crystal; case; method; remark; +3/+1 trap level above the valence band edge of amorphous Al2O3 [eV]
O-deficient site (V_O) with added H close to the a-Al2O3/a-SiO2 interface; 1.2 Å into the amorphous Al2O3 from interface 1; HISS; "one site in one model; the passivant doesn't stay bonded at the defect; includes a wider rearrangement of the stack; the same calculation in HSE06 missed its lab check"; 2.82